Computed values

r²SCAN predicts that an In atom (neighbours O at 2.08, 2.10, 2.23, 2.26 and 2.28 Å; nearest metal Zn at 3.03 Å; 6.22 Å from the defect) at an O vacancy holding one H (charge 0; as H on metal; the missing O was bonded to 1 Ga and 2 Zn; nearest metals Ga at 1.9 Å, Zn at 1.9 Å, Zn at 2.2 Å, Zn at 3.4 Å and Ga at 3.8 Å) in amorphous form of InGaZnO4 (remark: not checked against measurements; a learned potential made the glass; it may ionize in a larger cell; this method's Ga and In couplings were 30 to 70% too small in two measured radicals; the isotropic part lacks core polarization; this form is never the stable one in HSE06) has a ¹¹⁵In isotropic hyperfine coupling constant of 91.9 MHz, a weakest principal hyperfine coupling to the indium-115 nucleus of 91.5 MHz, a second-strongest principal hyperfine coupling to the indium-115 nucleus of 91.6 MHz and a largest-magnitude eigenvalue of the In-115 hyperfine matrix of 92.6 MHz.